DFT results

Calculations on CaP (10-10) on K2PtCl6 (110) with r²SCAN+rVV10 yield a work of separation W_sep of 1.47 J/m2, a smallest cross-interface atomic separation of 2.66 Å and a dipole potential step across the interface of -2.09 eV. Calculations on PtSe2 (0001) on YZn (111) with r²SCAN+rVV10 yield a work of separation W_sep of 3.83 J/m2, a smallest cross-interface atomic separation of 2.45 Å and a contact potential Vc of 2.41 eV. Calculations on HfRu (110) on rhombohedral MoS2 (0001) with r²SCAN+rVV10 (remark: this method failed a lab check: work of separation) yield a work of separation W_sep of 1.57 J/m2. Calculations on Pd2Si (11-21) on CoF2 (101) with r²SCAN+rVV10 (remark: this method failed a lab check: work of separation) yield a work of separation W_sep of 0.79 J/m2. With r²SCAN+rVV10, we obtain for PtSi (011) on SnO2 (101) (remark: this method failed a lab check: work of separation) a work of separation W_sep of 2.09 J/m2. Calculations on Cs2TeBr6 (111) on Ge2Sb2Te5 (0001) with r²SCAN+rVV10 yield a work of separation W_sep of 0.23 J/m2, a smallest cross-interface atomic separation of 3.78 Å and a dipole potential step across the interface of -0.20 eV. Calculations on CdGeAs2 (110) on AlInP2 (112) [zincblende (110)] with r²SCAN+rVV10 yield an ideal work of separation of 1.58 J/m2, a min. cross-interface atomic distance of 2.37 Å and a potential energy step across the interfacial dipole layer of -0.08 eV. Calculations on Sb (0001) on Fe2O3 (0001) with r²SCAN+rVV10 (remark: this method failed a lab check: work of separation) yield a work of separation W_sep of 0.63 J/m2. With r²SCAN+rVV10, we obtain for I-42d ZnSnAs2(101) on Fm-3m Li2O(111) a work of separation W_sep of 0.34 J/m2, a smallest cross-interface atomic separation of 1.97 Å and a dipole potential step across the interface of 1.51 eV. Calculations on a Ti (0001)/LaAlO3 (11−20) stack with r²SCAN+rVV10 (remark: the interface didn't stay intact; this method failed its lab check) yield a work of separation W_sep of 2.48 J/m2, a work of adhesion Wad (at most 2γ_metal) of 2.48 J/m2 and a wetting angle of 88 deg. With r²SCAN+rVV10, we obtain for a Pd (001)/Pb-ended PbTiO3 (100) stack (remark: this method failed a lab check: a work of adhesion's change between two substrates) a work of separation W_sep of 1.24 J/m2, a work of adhesion Wad (at most 2γ_metal) of 1.24 J/m2 and a wetting angle of 114 deg. With r²SCAN+rVV10, we obtain for TiN (100) on KN3 (001) (remark: this method failed a lab check: work of separation) a work of separation W_sep of 0.41 J/m2.